DFT results

Crystal & Case & Theory & Remark & Result \\
\hline
slab model of the monoclinic HfO2 (-101) surface (P21/c, free-standing, 8 cation layers) & 3 O adsorbed as peroxide per 35 Å² cell on each surface & r2SCAN+rVV10 & not checked against measurements & mean bond length in cation layer 1 (counted from the surface, mean of both faces) 2.137 Å; mean bond length in cation layer 2 (counted from the surface, mean of both faces) 2.135 Å; mean bond length in cation layer 3 (counted from the surface, mean of both faces) 2.124 Å; mean bond length in cation layer 4 (counted from the surface, mean of both faces) 2.125 Å \\
slab model of the monoclinic Hf0.5Zr0.5O2 (111) surface (P21/c, free-standing, 8 cation layers) & layer-by-layer Hf/Zr alternation, 4 O per surface exchanged for F (2 F per O) in a 49 Å² cell & r2SCAN+rVV10 & not checked against measurements & mean bond length in cation layer 1 (counted from the face with the higher vacuum level) 2.089 Å; mean bond length in cation layer 2 (counted from the face with the higher vacuum level) 2.135 Å; mean bond length in cation layer 3 (counted from the face with the higher vacuum level) 2.134 Å; mean bond length in cation layer 4 (counted from the face with the higher vacuum level) 2.134 Å; mean bond length in cation layer 5 (counted from the face with the higher vacuum level) 2.134 Å; mean bond length in cation layer 6 (counted from the face with the higher vacuum level) 2.134 Å \\
free-standing (100) slab of polar orthorhombic (Pca21) ZrO2 with 4 cation layers & bulk P ∥ c, clean slab & r2SCAN+rVV10 & not checked against measurements; it may have no barrier to the lower form; only metastable & mean bond length in cation layer 1 (counted from the face with the higher vacuum level) 2.057 Å; mean bond length in cation layer 2 (counted from the face with the higher vacuum level) 2.139 Å; mean bond length in cation layer 3 (counted from the face with the higher vacuum level) 2.127 Å; mean bond length in cation layer 4 (counted from the face with the higher vacuum level) 2.060 Å \\
a free-standing (10-10) film of 12 cation layers cut from α (corundum, R-3c) Al2O3 & indexed on a 4.8 × 4.8 × 13.0 Å cell, bare & r2SCAN+rVV10 & not checked against measurements & mean bond length in cation layer 1 (counted from the surface, mean of both faces) 1.806 Å; mean bond length in cation layer 2 (counted from the surface, mean of both faces) 1.876 Å; mean bond length in cation layer 3 (counted from the surface, mean of both faces) 1.889 Å; mean bond length in cation layer 4 (counted from the surface, mean of both faces) 1.897 Å; mean bond length in cation layer 5 (counted from the surface, mean of both faces) 1.901 Å; mean bond length in cation layer 6 (counted from the surface, mean of both faces) 1.898 Å \\
free-standing rutile (P42/mnm) TiO2(101) slab with 6 cation layers & double-sided adsorption, 2 NH3 per side per (2×1) cell of 50 Å² & r2SCAN+rVV10 & not checked against measurements & mean bond length in cation layer 1 (counted from the surface, mean of both faces) 1.902 Å; mean bond length in cation layer 2 (counted from the surface, mean of both faces) 1.942 Å; mean bond length in cation layer 3 (counted from the surface, mean of both faces) 1.950 Å \\
a free-standing (0001) film of 6 cation layers cut from layered hexagonal (P63/mmc) AlN & indexed on a 3.3 × 3.3 × 4.1 Å cell, bare & r2SCAN+rVV10 & not checked against measurements & mean bond length in cation layer 1 (counted from the surface, mean of both faces) 1.922 Å; mean bond length in cation layer 2 (counted from the surface, mean of both faces) 1.946 Å; mean bond length in cation layer 3 (counted from the surface, mean of both faces) 1.943 Å \\
freestanding GaN thin film with (10-10) orientation and 6 cation layers derived from the wurtzite structure (P63mc) & double-sided adsorption, 5 H2O per side per (2×1) cell of 33 Å² & r2SCAN+rVV10 & not checked against measurements & mean bond length in cation layer 1 (counted from the surface, mean of both faces) 1.917 Å; mean bond length in cation layer 2 (counted from the surface, mean of both faces) 1.949 Å; mean bond length in cation layer 3 (counted from the surface, mean of both faces) 1.948 Å \\
free-standing (01-11) film of 2 cation layers cut from hexagonal (P-3m1) La2O3 & indices based on a 3.9 × 3.9 × 6.1 Å unit cell, bare surfaces & r2SCAN+rVV10 & not checked against measurements & mean bond length in cation layer 1 (counted from the surface, mean of both faces) 2.399 Å \\
free-standing α-Ga2O3(01-12) slab (corundum, R-3c) with 8 cation layers & indices based on a 5.0 × 5.0 × 13.4 Å unit cell, bare surfaces & r2SCAN+rVV10 & not checked against measurements & mean bond length in cation layer 1 (counted from the surface, mean of both faces) 1.941 Å; mean bond length in cation layer 2 (counted from the surface, mean of both faces) 1.994 Å; mean bond length in cation layer 3 (counted from the surface, mean of both faces) 1.977 Å; mean bond length in cation layer 4 (counted from the surface, mean of both faces) 1.984 Å \\